Compound & System & Method & Remark & Result \\
\hline
polar orthorhombic (Pca21) ZrO2 with Ca on 3.12% of the cation sites and Mo on 3.12% of the cation sites & cell and ions relaxed to zero stress, single Zr30CaMoO64 SQS cell & r2SCAN & - & mean static permittivity (at fixed strain) 28.2; static permittivity along the long axis a (at fixed strain) 22.7; static permittivity along b (at fixed strain) 30.0; static permittivity along the polar axis c (at fixed strain) 31.8 \\
tetragonal (P42/nmc) ZrO2 with Sc on 6.25% of the cation sites and V on 6.25% of the cation sites & stress-free, one quasi-random Zr28Sc2V2O64 cell & r2SCAN+rVV10 & this method missed its lab check; the cell is held, and may deform if free & mean static permittivity (at fixed strain) 40.6; lowest principal static permittivity (at fixed strain) 21.7; middle principal static permittivity (at fixed strain) 43.7; highest principal static permittivity (at fixed strain) 56.6 \\
O-deficient, Ba-doped monoclinic Hf0.5Zr0.5O2 (P21/c), 3.12% of cation sites holding Ba and 1.56% of O sites empty for charge neutrality & in-plane lattice fixed to the polar phase's (111) plane at +3% biaxial strain, most stable orientation of this phase, one Zr16Hf15BaO63 special quasirandom structure & r2SCAN & not checked against measurements & mean static permittivity (at fixed strain) 20.6; static permittivity normal to the film (at fixed strain, with its long axis at about 55° to the film's normal, its twofold axis at about 55° to the film's normal and the normal within its obtuse angle) 21.1; mean optical permittivity 4.80; lowest principal static permittivity (at fixed strain) 16.8; middle principal static permittivity (at fixed strain) 21.6; highest principal static permittivity (at fixed strain) 23.4 \\
vacancy-compensated N-doped HfO2 (monoclinic, P21/c) with 6.25% N on anion sites and 3.12% vacancies on O sites & no external stress, supercell composition Hf32O58N4 & r2SCAN & - & mean static permittivity (at fixed strain) 17.6; lowest principal static permittivity (at fixed strain) 15.4; middle principal static permittivity (at fixed strain) 18.4; highest principal static permittivity (at fixed strain) 19.0 \\
monoclinic (P21/c) Hf0.5Zr0.5O2 with Dy on 18.8% of the cation sites and compensating vacancies on 4.69% of the O sites & stress-free, one quasi-random Hf13Zr13Dy6O61 cell & r2SCAN & - & mean static permittivity (at fixed strain) 18.2; lowest principal static permittivity (at fixed strain) 16.0; middle principal static permittivity (at fixed strain) 18.7; highest principal static permittivity (at fixed strain) 19.7 \\
Hf0.5Zr0.5O2 (polar orthorhombic Pca2₁) doped with La on 6.25% of the cation sublattice and charge-balanced by vacancies on 1.56% of O sites & (111)-oriented film at -3% biaxial strain, single Hf15Zr15La2O63 special quasirandom structure & r2SCAN & not checked against measurements & mean static permittivity (at fixed strain) 25.1; static permittivity normal to the film (at fixed strain) 27.4; mean optical permittivity 4.83; static permittivity along the long axis a (at fixed strain) 20.4; static permittivity along b (at fixed strain) 24.8; static permittivity along the polar axis c (at fixed strain) 30.0 \\
tetragonal polymorph of ZrO2 (P42/nmc) with tellurium replacing 6.25% of the host cations & cell and ions relaxed to zero stress, single Zr30Te2O64 SQS cell & LDA & the same calculation in r2SCAN+rVV10 missed its lab check & mean static permittivity (at fixed strain) 46.0; lowest principal static permittivity (at fixed strain) 25.6; middle principal static permittivity (at fixed strain) 54.4; highest principal static permittivity (at fixed strain) 57.9 \\
monoclinic (P21/c) HfO2 with In on 12.5% of the cation sites and Ta on 12.5% of the cation sites & stress-free, one quasi-random Hf24In4Ta4O64 cell & HSE06 & - & mean static permittivity (at fixed strain) 18.1; lowest principal static permittivity (at fixed strain) 14.9; middle principal static permittivity (at fixed strain) 18.9; highest principal static permittivity (at fixed strain) 20.5 \\
La-Nb co-doped m-ZrO2 (P21/c), 12.5 cat% La and 12.5 cat% Nb & cell and ions relaxed to zero stress, single Zr24La4Nb4O64 SQS cell & r2SCAN & the monoclinic phase is strongly distorted & mean static permittivity (at fixed strain) 26.9; lowest principal static permittivity (at fixed strain) 19.0; middle principal static permittivity (at fixed strain) 25.4; highest principal static permittivity (at fixed strain) 36.5 \\
anatase-type TiO2 containing 1 oxygen vacancy and 2 Ti-site Al for every 12 formula units & space group C2/m, lowest-energy configuration sampled, fully relaxed at zero pressure, a ≤ b in the parent anatase frame, single domain, strain held fixed, 0 K & r2SCAN+rVV10 with PBEsol's Born charges and ε∞ & this method missed its lab check & mean static permittivity 30.6; static permittivity along a 32.3; static permittivity along b 38.4; static permittivity along c 21.0 \\
tetragonal (P42/nmc) HfO2 with Al on 12.5% of the cation sites and compensating vacancies on 3.12% of the O sites, with the dopants clustered on neighbouring sites & no external stress, supercell composition Hf28Al4O62 & HSE06 & the same calculation in r2SCAN+rVV10 missed its lab check; the tetragonal cell is distorted, and is tetragonal only on average & mean static permittivity (at fixed strain) 24.4; lowest principal static permittivity (at fixed strain) 17.2; middle principal static permittivity (at fixed strain) 24.6; highest principal static permittivity (at fixed strain) 31.4 \\
monoclinic (P21/c) HfO2 where Nb occupies 3.12% of the cation sites and N occupies 1.56% of the anion sites & cell and ions relaxed to zero stress, single Hf31NbO63N SQS cell & HSE06 & - & mean static permittivity (at fixed strain) 17.5; lowest principal static permittivity (at fixed strain) 14.4; middle principal static permittivity (at fixed strain) 18.3; highest principal static permittivity (at fixed strain) 19.8 \\
polar orthorhombic (Pca21) HfO2 with Co on 6.25% of the cation sites and compensating vacancies on 3.12% of the O sites & stress-free, one quasi-random Hf30Co2O62 cell & HSE06 & - & mean static permittivity (at fixed strain) 20.5; static permittivity along the long axis a (at fixed strain) 18.1; static permittivity along b (at fixed strain) 21.3; static permittivity along the polar axis c (at fixed strain) 22.0 \\
a (110) superlattice of perovskite SrTiO3 and CaZrO3 & 1 and 1 cation planes in turn, stress-free, space group Ccc2, pseudocubic axes a ≤ b, single domain at 0 K and fixed strain & LDA & the same calculation in r2SCAN+rVV10 missed its lab check; the cell is polar, so this may be a frozen ferroelectric's response; omits the quantum motion that keeps real SrTiO3 non-polar & mean static permittivity 38.4; static permittivity normal to the layers 49.9; static permittivity along a 46.2; static permittivity along b 46.2; static permittivity along c 22.8 \\
Hf0.5Zr0.5O2:Ge (polar orthorhombic, Pca2_1) with Ge on 6.25% of cation sites and 3.12% of O sites vacant, the vacancies uncompensated & cell and ions relaxed to zero stress, single Hf15Zr15Ge2O62 SQS cell & LDA & not checked against measurements & mean static permittivity (at fixed strain) 26.7; mean optical permittivity 5.44; static permittivity along the long axis a (at fixed strain) 28.4; static permittivity along b (at fixed strain) 25.2; static permittivity along the polar axis c (at fixed strain) 26.6 \\
Ga-doped rutile TiO2 with 2 Ga replacing Ti and 1 O vacancy per 12 formula units & lowest arrangement found, stress-free, space group Pmm2, the ideal rutile cell's axes a ≤ b, single domain at 0 K and fixed strain & PBEsol & the same calculation in r2SCAN+rVV10 missed its lab check; a very soft mode makes the permittivity uncertain along one axis; functionals disagree over twofold along one direction; the cell is polar, so this may be a frozen ferroelectric's response; its symmetry isn't settled; undoped rutile TiO2 comes out much too soft & mean static permittivity 2270; static permittivity along a 114; static permittivity along b 114; static permittivity along c 6580 \\
tetragonal polymorph of HfO2 (P42/nmc) with cerium replacing 6.25% of the host cations & in-plane lattice fixed to the polar phase's (111) plane at +1% biaxial strain, most stable orientation of this phase, one Hf30Ce2O64 special quasirandom structure & r2SCAN+rVV10 & this method missed its lab check; the tetragonal cell is distorted, and is tetragonal only on average; the atoms moved further after the cell was relaxed, which leaves some stress & mean static permittivity (at fixed strain) 42.3; static permittivity normal to the film (at fixed strain, with its fourfold axis at about 55° to the film's normal) 44.8; lowest principal static permittivity (at fixed strain) 19.1; middle principal static permittivity (at fixed strain) 43.8; highest principal static permittivity (at fixed strain) 64.0 \\
ZrO2 in the monoclinic P21/c phase with cation-site fractions of 3.12% Al and 3.12% Y and a compensating O-site vacancy fraction of 1.56% & cell and ions relaxed to zero stress, single Zr30AlYO63 SQS cell & r2SCAN+rVV10 & - & mean static permittivity (at fixed strain) 19.6; lowest principal static permittivity (at fixed strain) 16.6; middle principal static permittivity (at fixed strain) 20.6; highest principal static permittivity (at fixed strain) 21.6 \\
P42/nmc-phase HfO2 whose cation sites are 6.25% Ba and whose O sites are 3.12% vacant, the vacancies compensating the dopant & in-plane lattice fixed to the polar phase's (001) plane at 0% biaxial strain, most stable orientation of this phase, one Hf30Ba2O62 special quasirandom structure & r2SCAN+rVV10 & this method missed its lab check; the tetragonal cell is distorted, and is tetragonal only on average & mean static permittivity (at fixed strain) 25.6; static permittivity normal to the film (at fixed strain, with its fourfold axis in the film's plane) 28.9; lowest principal static permittivity (at fixed strain) 21.6; middle principal static permittivity (at fixed strain) 26.2; highest principal static permittivity (at fixed strain) 29.0 \\
tetragonal (P42/nmc) HfO2 co-doped with 6.25 at.% Al and 6.25 at.% Ta (cation basis) & cell and ions relaxed to zero stress, single Hf28Al2Ta2O64 SQS cell & r2SCAN+rVV10 & this method missed its lab check; the tetragonal cell is distorted, and is tetragonal only on average & mean static permittivity (at fixed strain) 24.7; lowest principal static permittivity (at fixed strain) 16.1; middle principal static permittivity (at fixed strain) 26.8; highest principal static permittivity (at fixed strain) 31.0 \\
tetragonal (P42/nmc) Hf0.5Zr0.5O2 with Dy on 12.5% of the cation sites and compensating vacancies on 3.12% of the O sites & stress-free, one quasi-random Hf14Zr14Dy4O62 cell & PBEsol & the same calculation in r2SCAN+rVV10 missed its lab check; the tetragonal cell is distorted, and is tetragonal only on average; nearer to cubic than to tetragonal & mean static permittivity (at fixed strain) 31.8; lowest principal static permittivity (at fixed strain) 26.9; middle principal static permittivity (at fixed strain) 33.2; highest principal static permittivity (at fixed strain) 35.4 \\
CaTiO3 (perovskite, 8 f.u. cell, 3 Sn in place of Ti) & single SQS cell clamped at its stress-free shape and volume, P1 space group, pseudocubic setting with a ≤ b ≤ c, one domain, T = 0 K & r2SCAN+rVV10 with PBEsol's Born charges and ε∞ & this method missed its lab check; the cell is polar, so this may be a frozen ferroelectric's response; r2SCAN+rVV10 overestimates undoped CaTiO3's permittivity & mean static permittivity 80.7; static permittivity along a 81.3; static permittivity along b 124; static permittivity along c 36.3 \\
P42/nmc-phase ZrO2 whose cation sites are 6.25% Li and whose O sites are 4.69% vacant, the vacancies compensating the dopant & cell and ions relaxed to zero stress, single Zr30Li2O61 SQS cell & r2SCAN & the same calculation in r2SCAN+rVV10 missed its lab check; the tetragonal cell is distorted, and is tetragonal only on average; linear only in small fields & mean static permittivity (at fixed strain) 33.5; lowest principal static permittivity (at fixed strain) 25.2; middle principal static permittivity (at fixed strain) 30.9; highest principal static permittivity (at fixed strain) 44.3 \\
Ga,Sc-codoped t-ZrO2 (P42/nmc) with 3.12% Ga and 3.12% Sc on the cation sublattice and 1.56% of O sites vacant for charge compensation & cell and ions relaxed to zero stress, single Zr30GaScO63 SQS cell & PBEsol & the same calculation in r2SCAN+rVV10 missed its lab check & mean static permittivity (at fixed strain) 45.5; lowest principal static permittivity (at fixed strain) 21.3; middle principal static permittivity (at fixed strain) 54.0; highest principal static permittivity (at fixed strain) 61.1 \\
polar orthorhombic (Pca21) HfO2 with Si on 3.12% of the cation sites and Sn on 3.12% of the cation sites & cell and ions relaxed to zero stress, single Hf30SiSnO64 SQS cell & PBEsol & - & mean static permittivity (at fixed strain) 23.4; static permittivity along the long axis a (at fixed strain) 20.0; static permittivity along b (at fixed strain) 25.9; static permittivity along the polar axis c (at fixed strain) 24.4 \\
tetragonal polymorph of Hf0.5Zr0.5O2 (P42/nmc) with germanium replacing 6.25% of the host cations & in-plane lattice fixed to the polar phase's (111) plane at -2% biaxial strain, most stable orientation of this phase, one Hf15Zr15Ge2O64 special quasirandom structure & PBEsol & the same calculation in r2SCAN+rVV10 missed its lab check; the tetragonal cell is distorted, and is tetragonal only on average & mean static permittivity (at fixed strain) 32.3; static permittivity normal to the film (at fixed strain, with its fourfold axis at about 55° to the film's normal) 34.7; lowest principal static permittivity (at fixed strain) 19.8; middle principal static permittivity (at fixed strain) 35.6; highest principal static permittivity (at fixed strain) 41.7 \\
polar o-ZrO2 with 12.5% of the cations replaced by Ti & (111)-oriented film at +2% biaxial strain, single Zr28Ti4O64 special quasirandom structure & LDA & not checked against measurements & mean static permittivity (at fixed strain) 35.7; static permittivity normal to the film (at fixed strain) 33.7; mean optical permittivity 5.72; static permittivity along the long axis a (at fixed strain) 26.2; static permittivity along b (at fixed strain) 38.8; static permittivity along the polar axis c (at fixed strain) 42.1 \\
HfO2 with the monoclinic P21/c structure and 3.12% cationic substitution by Sn & cell and ions relaxed to zero stress, single Hf31SnO64 SQS cell & LDA & - & mean static permittivity (at fixed strain) 17.4; lowest principal static permittivity (at fixed strain) 14.2; middle principal static permittivity (at fixed strain) 18.0; highest principal static permittivity (at fixed strain) 20.0 \\
La-Ta co-doped m-HfO2 (P21/c), 12.5 cat% La and 12.5 cat% Ta & cell and ions relaxed to zero stress, single Hf24La4Ta4O64 SQS cell & HSE06 & - & mean static permittivity (at fixed strain) 20.6; lowest principal static permittivity (at fixed strain) 16.6; middle principal static permittivity (at fixed strain) 20.9; highest principal static permittivity (at fixed strain) 24.4 \\
La-Nb co-doped m-ZrO2 (P21/c), 6.25 cat% La and 6.25 cat% Nb & in-plane lattice fixed to the polar phase's (001) plane at +2% biaxial strain, most stable orientation of this phase, one Zr28La2Nb2O64 special quasirandom structure & r2SCAN+rVV10 & not checked against measurements & mean static permittivity (at fixed strain) 22.1; static permittivity normal to the film (at fixed strain, with its long axis in the film's plane and its twofold axis in the film's plane) 25.7; mean optical permittivity 4.92; lowest principal static permittivity (at fixed strain) 17.7; middle principal static permittivity (at fixed strain) 22.2; highest principal static permittivity (at fixed strain) 26.4 \\
polar orthorhombic (Pca21) ZrO2 with V on 12.5% of the cation sites and N on 6.25% of the anion sites & stress-free, one quasi-random Zr28V4O60N4 cell & PBEsol & a more distorted form of the stress-free polar phase is lower & mean static permittivity (at fixed strain) 31.0; static permittivity along the long axis a (at fixed strain) 22.9; static permittivity along b (at fixed strain) 35.0; static permittivity along the polar axis c (at fixed strain) 35.1 \\
tetragonal P42/nmc phase of HfO2 with Ta substituting on 12.5% of the cation sublattice, charge-balanced by vacancies on 3.12% of the cation sites & cell and ions relaxed to zero stress, single Hf27Ta4O64 SQS cell & PBEsol & the same calculation in r2SCAN+rVV10 missed its lab check; the tetragonal cell is distorted, and is tetragonal only on average; linear only in small fields & mean static permittivity (at fixed strain) 40.6; lowest principal static permittivity (at fixed strain) 23.5; middle principal static permittivity (at fixed strain) 40.9; highest principal static permittivity (at fixed strain) 57.4 \\